Calculations on M-type yttrium orthotantalate(110) (4.7 Å thick layer) with LDA (remark: doubtful: it includes the strain energy of another functional's geometry) yield a surface energy σ of 1.3 J m-2.
With LDA, we obtain for cadmium(II) selenide(100) [Pmmn, No. 59] (4.3 Å thick layer) (remark: doubtful: it includes the strain energy of another functional's geometry) a surface energy σ of 0.3 J m-2.
Calculations on MgScCu2(10-10) [P63/mmc, No. 194] (3.8 Å thick layer) with r²SCAN yield a surface energy σ of 1.7 J m-2.
With BEEF-vdW, we obtain for the (001) surface of MgFeF4 [C2/c] (7.1 Å film) (remark: doubtful: it includes the strain energy of another functional's geometry) a surface energy σ of 0.5 J m-2.
With GGA-PBEsol, we obtain for Sc5PtAu4(101) [P4/mmm, No. 123] (6.6 Å thick layer) a surface energy σ of 1.6 J m-2.
With r²SCAN, we obtain for the (100) surface of Rh3GeBi2 [Cmc21] (17.4 Å film) a surface energy σ of 0.8 J m-2.
With MACE-MPA-0 (machine-learned potential), we obtain for the (100) surface of AcZnAsO [P4/nmm] (8.3 Å film) a surface energy σ of 0.8 J m-2.
Calculations on ordered In0.5Ga0.5As(100) [P-4m2, No. 115] (10.4 Å thick layer) with PET-MAD-S 1.6 (machine-learned potential) yield a surface energy σ of 0.6 J m-2.
Calculations on MgHg2Se3(100) [Imm2, No. 44] (8.6 Å thick layer) with LDA (remark: doubtful: it includes the strain energy of another functional's geometry) yield a surface energy σ of 0.4 J m-2.
With r2SCAN+SOC, we obtain for Sc4N2Se3(010) [C2/m, No. 12] (7.3 Å thick layer) (remark: doubtful: it includes the strain energy of another functional's geometry) a surface energy σ of 1.1 J m-2.
Calculations on PtCu2(10-10) [P-3m1, No. 164] (11.6 Å thick layer) with SevenNet-l3i5 (machine-learned potential) yield a surface energy σ of 1.6 J m-2.
With SOGGA, we obtain for MoNiSi(100) [Pnma, No. 62] (6.0 Å thick layer) (remark: doubtful: it includes the strain energy of another functional's geometry) a surface energy σ of 3.3 J m-2.
With GGA-PBEsol, we obtain for Ir5Rh4Co(110) [P4/mmm, No. 123] (7.6 Å thick layer) a surface energy σ of 3.1 J m-2.
With LDA, we obtain for Sc4RhPd3(110) [P4/mmm, No. 123] (11.3 Å thick layer) (remark: doubtful: it includes the strain energy of another functional's geometry) a surface energy σ of 1.6 J m-2.
Calculations on Sr2CdO3(10-10) [P-3m1, No. 164] (6.1 Å thick layer) with MACE-MPA-0 (machine-learned potential) (remark: doubtful: the cells may differ in a second way, such as a distortion that only some of them made, so their differences needn't come from the stated change) yield a surface energy σ of 1.0 J m-2.
With r²SCAN, we obtain for TaFeGe(010) [Pnma, No. 62] (5.7 Å thick layer) (remark: doubtful: it includes the strain energy of another functional's geometry) a surface energy σ of 2.5 J m-2.
Calculations on Ga5N2PAs2(11-20) [R3m, No. 160] (5.5 Å thick layer) with HSE (remark: doubtful: it includes the strain energy of another functional's geometry) yield a surface energy σ of 0.5 J m-2.
With GGA-PBEsol, we obtain for Sc2N(001) [I41/amd, No. 141] (4.7 Å thick layer) a surface energy σ of 1.3 J m-2.
Calculations on the (110) surface of LaCu2F6 [C2/m] (11.1 Å film) with r²SCAN yield a surface energy σ of 0.4 J m-2.
With GGA-PBEsol, we obtain for Ga2Al(001) [P4/mmm, No. 123] (18.4 Å thick layer) a surface energy σ of 0.6 J m-2.
Calculations on Pd6CuAs(100) [I4/mmm, No. 139] (8.1 Å thick layer) with r²SCAN yield a surface energy σ of 1.4 J m-2.
With HSE03, we obtain for Mg3IrAu2(110) [P4/mmm, No. 123] (4.4 Å thick layer) (remark: doubtful: it includes the strain energy of another functional's geometry) a surface energy σ of 1.2 J m-2.
Calculations on Pt2AgCu4(11-20) [R3m, No. 160] (4.0 Å thick layer) with r2SCAN+D3(BJ) yield a surface energy σ of 2.2 J m-2.
With LDA, we obtain for Al6PAs5(010) [Cm, No. 8] (6.0 Å thick layer) (remark: doubtful: it includes the strain energy of another functional's geometry) a surface energy σ of 1.0 J m-2.
Calculations on GaAl2As3(100) [Pmn21, No. 31] (12.1 Å thick layer) with MS2 (remark: doubtful: it includes the strain energy of another functional's geometry) yield a surface energy σ of 0.8 J m-2.
With GGA-PBEsol, we obtain for Si2CGe(100) [Fmm2, No. 42] (7.0 Å thick layer) a surface energy σ of 1.2 J m-2.
With mBEEF, we obtain for Ba2HgO2Br2(010) [C2/m, No. 12] (8.5 Å thick layer) (remark: doubtful: it includes the strain energy of another functional's geometry) a surface energy σ of 0.4 J m-2.
Calculations on Co2AgSn4(10-11) [R-3m, No. 166] (3.6 Å thick layer) with GGA-PBEsol yield a surface energy σ of 1.0 J m-2.
With HSE, we obtain for diindium trisulfide(110) [Imm2, No. 44] (11.2 Å thick layer) a surface energy σ of 0.4 J m-2.
With GGA-PBEsol, we obtain for ScTi2N2(010) [Immm, No. 71] (4.1 Å thick layer) a surface energy σ of 2.0 J m-2.
Calculations on SrPdZnGe2(100) [I-4m2, No. 119] (8.5 Å thick layer) with HSE (remark: doubtful: it includes the strain energy of another functional's geometry) yield a surface energy σ of 1.0 J m-2.
Calculations on CaScPt2Ga2(11-20) [P-3m1, No. 164] (8.7 Å thick layer) with HSE12s (remark: doubtful: it includes the strain energy of another functional's geometry) yield a surface energy σ of 1.4 J m-2.